Calculated properties

Formula & System & Functional & Remark & Shortest Nb–Si bond length between adsorbate and surface [Å] & Shortest Br–Si bond length between adsorbate and surface [Å] & Longest niobium-bromine bond length in the adsorbate [Å] \\
\hline
NbBr$_{5}$* on Si-terminated NbSi$_{2}$(10$\bar{1}$2) precovered with 13.7 Si*/nm² & surface cell area 1.53 nm² & rev-vdW-DF2 & the surface itself rearranges; the layer has a lower arrangement that the search missed & 2.64 & 2.37 & 2.85 \\